Computed values

| formula | space group | system | method | remark | result |
|---|---|---|---|---|---|
| LuSiO | R3̄m | sheared by +2.25% between the [112̄0] and [11̄00] axes | DFT-PBEsol | - | electron effective mass 0.27 m₀ |
| Fe₃Pt₂PdNi₂ | Pmmm | - | DFT-PBEsol | - | formation energy -0.1 eV/atom |
| RuCoCu₂Al₆ | P3m1 | - | DFT-PBEsol | without LO-TO splitting | ω_max(Γ) 393 cm-1 |
| Ta₂Nb₄As₃Bi₃ | Cm | - | DFT-r2SCAN | - | formation energy -0.1 eV/atom |
| Hf₂Mo₃ | R3̄m | - | r2SCAN-L | doubtful: it includes the strain energy of another functional's geometry | formation energy -0.1 eV/atom |
| Cd3Dy | I4/mmm | +2.4% uniaxial strain along [110], other dimensions held | DFT-PBEsol | - | total magnetic moment per atom 0.0 Bohr magnetons per atom |
| YZrSbO₆ | P3̄1m | - | DFT-PBEsol | - | formation energy -2.7 eV/atom |
| Co₅AlCu | I4mm | +1.6% (001) biaxial strain | AM05 | - | density of states within about 0.2 eV of the Fermi energy 1.119 states/eV per atom; electron spin polarization in an energy window around E_F -62.46 %; maximum spin magnetic moment on a single atom 1.682 μ_B |
| Li₃In₂ | R3̄m | - | DFT-r2SCAN | - | density of states within about 0.2 eV of the Fermi energy 0.199 states/eV per atom |
| Pd₇Cd | Fm3̄m | -1.2% (110) biaxial strain | DFT (LDA) | - | density of states within about 0.2 eV of the Fermi energy 1.457 states/eV per atom |
| PbCdSSe | R3̄m | - | DFT-HSE06 | - | calculated lowest direct bandgap 1.325 eV |
| Ta₄VMn₅ | P4/mmm | - | PET-OMat-S (machine-learned potential) | - | formation energy -0.3 eV/atom |
| CoNi₃ | I4/mmm | - | PET-OMat-S (machine-learned potential) | - | shear modulus (VRH average) 95.81 GPa; E_VRH 246.4 GPa; single-crystal elastic constant C11 269.5 GPa; single-crystal elastic constant C12 153.3 GPa; single-crystal elastic constant C13 152.8 GPa; single-crystal elastic constant C33 269.1 GPa |
| Ge₂Ga₂S₅ | P3̄m1 | - | DFT (LDA) | - | density of states within about 0.2 eV of the Fermi energy 0.132 states/eV per atom |
| Mg₂AgAuO₄ | Cmmm | - | AM05 | - | calculated bandgap energy 0.0 eV |
| C₁₀H₆S₂ | P1̄ | at a pressure of 2 GPa | M05-2X | - | calculated bandgap energy 5.4 eV |
| SrCu₄P₃ | P4/mmm | - | PET-OMat-S (machine-learned potential) | - | lowest optical phonon frequency at Γ (imaginary shown as negative) 50.30 cm-1 |
| MnCoB₂ | Pmc2₁ | at a pressure of 8 GPa | DFT-HSE06 | doubtful: the cell isn't fully relaxed | calculated bandgap energy 0.0 eV |
| Cs2NiF5 | P4/mmm | - | r2SCAN+rVV10 | - | calculated bandgap energy 1.5 eV |
| LaMnSiN | P4/nmm | uniaxially strained by -3.6% along [001] | DFT-r2SCAN | - | total magnetic moment per atom 0.5 Bohr magnetons per atom |
| Ba₂LaAcO₄Br₂ | Amm2 | - | B3LYP | - | calculated bandgap energy 4.7 eV |
| Ba₄CuAuBi₂ | P4/mmm | - | DFT-PBEsol | - | atomic volume 35 Å^3/atom |
| Mn₅Ni₆Si | Immm | - | DFT-PBEsol | - | density of states within about 0.4 eV of the Fermi energy 0.825 states/eV per atom; electron spin polarization in an energy window around E_F -22.06 %; maximum spin magnetic moment on a single atom 3.342 μ_B |
| CaIn2SnO6 | R-3 | - | DFT (LDA) | doubtful: it includes the strain energy of another functional's geometry | formation energy -2.3 eV/atom |
| Co₂Sn | P6₃/mmc | in the Co₂Ge lattice | DFT-r2SCAN | - | average distance from each atom to its closest neighbor 2.347 Å; mean distance d_avg of the 11 nearest atoms from the Sn site 2.489 Å |
| Ir₈Co | I4/mmm | - | DFT-r2SCAN | - | bulk modulus B_0 366 GPa |
| Ba₂FePbO₆ | Fm3̄m | at a pressure of 6 GPa | DFT-PBEsol | not the ground state | total magnetic moment per atom 0.4 Bohr magnetons per atom |
| Y₄PtGa₃ | Imm2 | at a pressure of 2 GPa | mBEEF | - | density of states within about 0.2 eV of the Fermi energy 0.644 states/eV per atom |
| PbHg₂S₃ | Cc | - | DFT-HSE06 | - | calculated lowest direct bandgap 2.169 eV; median of the optical transition energies 4.986 eV |
| Pt₅AgSi | P4/mmm | - | LDA+SOC | - | formation energy -0.3 eV/atom |
| LiMgCu₁₂Al₂ | Imm2 | +1.6% (010) biaxial strain | DFT-PBEsol | - | density of states within about 0.4 eV of the Fermi energy 0.279 states/eV per atom; E_strained − E_unstrained 5.126 meV/atom; mean in-plane stress σ_∥ (positive = tensile) 4.032 GPa |
| CaMgMo₂N₆ | P1 | -2% (010) biaxial strain | vdW-DF | doubtful: the gap is so narrow that the bands may be inverted | electron effective mass 0.75 m₀ |